First-principles data

TaRhO4 (#109)
functional: r2SCAN meta-GGA
remark: signs depend on the cell's orientation
piezoelectric matrix element d15 (strain-charge form): -5.1 pC/N
piezoelectric matrix element d31 (strain-charge form): -0.4 pC/N
piezoelectric matrix element d33 (strain-charge form): 2.3 pC/N

CdK6O4 (#186)
functional: r2SCAN meta-GGA
remark: signs depend on the cell's orientation
piezoelectric matrix element d15 (strain-charge form): 5.4 pC/N
piezoelectric matrix element d31 (strain-charge form): 2.6 pC/N
piezoelectric matrix element d33 (strain-charge form): -5.8 pC/N

NiMnV4O12 (C2)
functional: r2SCAN+U and HSE06
remark: signs depend on the cell's orientation
piezoelectric matrix element d14 (strain-charge form): -1.0 pC/N
piezoelectric matrix element d16 (strain-charge form): 0.0 pC/N
piezoelectric matrix element d21 (strain-charge form): -0.3 pC/N
piezoelectric matrix element d22 (strain-charge form): 0.5 pC/N
piezoelectric matrix element d23 (strain-charge form): 0.1 pC/N
piezoelectric matrix element d25 (strain-charge form): -2.5 pC/N

CuIn3Se5 (P1)
functional: r2SCAN+rVV10 and r2SCAN
remark: signs depend on the cell's orientation
piezoelectric matrix element d31 (strain-charge form): 2.8 pC/N
piezoelectric matrix element d32 (strain-charge form): -0.3 pC/N
piezoelectric matrix element d33 (strain-charge form): -1.2 pC/N
piezoelectric matrix element d34 (strain-charge form): 3.6 pC/N
piezoelectric matrix element d35 (strain-charge form): -4.2 pC/N
piezoelectric matrix element d36 (strain-charge form): 7.1 pC/N

NH4VO(PO4)·H2O (#4)
functional: r2SCAN+U+rVV10 and HSE06
remark: signs depend on the cell's orientation
piezoelectric matrix element d34 (strain-charge form): -1.6 pC/N
piezoelectric matrix element d36 (strain-charge form): -1.7 pC/N

chromium dinitride (#187)
functional: r2SCAN meta-GGA
remark: signs depend on the cell's orientation
piezoelectric matrix element d22 (strain-charge form): -3.4 pC/N

Ag2BaGeSe3S (#1)
functional: r2SCAN+rVV10 and r2SCAN
remark: signs depend on the cell's orientation
piezoelectric matrix element d21 (strain-charge form): 2.8 pC/N
piezoelectric matrix element d22 (strain-charge form): -5.3 pC/N
piezoelectric matrix element d23 (strain-charge form): 1.0 pC/N
piezoelectric matrix element d24 (strain-charge form): 2.5 pC/N
piezoelectric matrix element d25 (strain-charge form): 0.0 pC/N
piezoelectric matrix element d26 (strain-charge form): -1.8 pC/N

Nb2MoO8 (P1)
functional: r2SCAN meta-GGA
remark: signs depend on the cell's orientation
piezoelectric matrix element d11 (strain-charge form): 6.1 pC/N
piezoelectric matrix element d12 (strain-charge form): -2.5 pC/N
piezoelectric matrix element d13 (strain-charge form): -2.4 pC/N
piezoelectric matrix element d14 (strain-charge form): -0.5 pC/N
piezoelectric matrix element d15 (strain-charge form): 0.2 pC/N
piezoelectric matrix element d16 (strain-charge form): 0.8 pC/N

Sr2MgHfS5 (Cmc21)
functional: r2SCAN meta-GGA
remark: signs depend on the cell's orientation
piezoelectric matrix element d15 (strain-charge form): 13.4 pC/N
piezoelectric matrix element d24 (strain-charge form): 5.1 pC/N
piezoelectric matrix element d31 (strain-charge form): -2.4 pC/N
piezoelectric matrix element d32 (strain-charge form): 0.2 pC/N
piezoelectric matrix element d33 (strain-charge form): 16.5 pC/N

SnAlAgTe4 (#82)
functional: r2SCAN+rVV10 and r2SCAN
remark: signs depend on the cell's orientation
piezoelectric matrix element d14 (strain-charge form): 3.8 pC/N
piezoelectric matrix element d15 (strain-charge form): 2.7 pC/N
piezoelectric matrix element d31 (strain-charge form): 5.2 pC/N
piezoelectric matrix element d36 (strain-charge form): 10.7 pC/N

Dion–Jacobson layered perovskite Nb2BiCsO7
functional: r2SCAN meta-GGA
remark: signs depend on the cell's orientation
piezoelectric matrix element d15 (strain-charge form): 1.8 pC/N
piezoelectric matrix element d24 (strain-charge form): 34.0 pC/N
piezoelectric matrix element d31 (strain-charge form): -6.1 pC/N
piezoelectric matrix element d32 (strain-charge form): 6.9 pC/N
piezoelectric matrix element d33 (strain-charge form): 12.5 pC/N

CrLi3F6 (#33)
functional: r2SCAN+U and HSE06
remark: signs depend on the cell's orientation
piezoelectric matrix element d15 (strain-charge form): 1.1 pC/N
piezoelectric matrix element d24 (strain-charge form): -3.9 pC/N
piezoelectric matrix element d31 (strain-charge form): -0.3 pC/N
piezoelectric matrix element d32 (strain-charge form): -0.9 pC/N
piezoelectric matrix element d33 (strain-charge form): 0.3 pC/N

Ga2Se2S (#9)
functional: r2SCAN meta-GGA
remark: signs depend on the cell's orientation
piezoelectric matrix element d11 (strain-charge form): 3.7 pC/N
piezoelectric matrix element d12 (strain-charge form): -0.2 pC/N
piezoelectric matrix element d13 (strain-charge form): -0.9 pC/N
piezoelectric matrix element d15 (strain-charge form): 3.6 pC/N
piezoelectric matrix element d24 (strain-charge form): 4.4 pC/N
piezoelectric matrix element d26 (strain-charge form): 2.6 pC/N

SnAu2BaSe3S (#1)
functional: r2SCAN+rVV10 and r2SCAN
remark: signs depend on the cell's orientation
piezoelectric matrix element d11 (strain-charge form): -4.6 pC/N
piezoelectric matrix element d12 (strain-charge form): -5.1 pC/N
piezoelectric matrix element d13 (strain-charge form): 7.6 pC/N
piezoelectric matrix element d14 (strain-charge form): -0.5 pC/N
piezoelectric matrix element d15 (strain-charge form): -3.8 pC/N
piezoelectric matrix element d16 (strain-charge form): -13.2 pC/N

Y3Ba2Si2O8F5 (#32)
functional: r2SCAN meta-GGA
remark: signs depend on the cell's orientation
piezoelectric matrix element d15 (strain-charge form): 6.0 pC/N
piezoelectric matrix element d24 (strain-charge form): 3.5 pC/N
piezoelectric matrix element d31 (strain-charge form): -1.0 pC/N
piezoelectric matrix element d32 (strain-charge form): -4.5 pC/N
piezoelectric matrix element d33 (strain-charge form): 8.7 pC/N

CaLaFeSnO6 (Pc)
functional: r2SCAN+U and HSE06
remark: signs depend on the cell's orientation
piezoelectric matrix element d11 (strain-charge form): 1.2 pC/N
piezoelectric matrix element d12 (strain-charge form): -1.5 pC/N
piezoelectric matrix element d13 (strain-charge form): -0.2 pC/N
piezoelectric matrix element d15 (strain-charge form): -1.1 pC/N
piezoelectric matrix element d24 (strain-charge form): 0.8 pC/N
piezoelectric matrix element d26 (strain-charge form): -0.8 pC/N